First-principles data

## TiGeSi in Fdd2
DFT-r2SCAN results
C11: 283 GPa
C12: 89.7 GPa
C13: 23.6 GPa
C22: 372 GPa
C23: 34.9 GPa
C33: 282 GPa

## La6GeTe5 in C2/m
r2SCAN+rVV10 results
C46: 23.3 GPa

## Hf2Ag3 in P4/nmm
DFT-r2SCAN results
C11: 162 GPa
C12: 127 GPa
C13: 102 GPa
C33: 185 GPa
C44: 71.3 GPa
C66: 105 GPa

## AlTaO4 in C2/m
DFT-r2SCAN results
C11: 314 GPa
C12: 138 GPa
C13: 129 GPa
C22: 375 GPa
C23: 101 GPa
C33: 396 GPa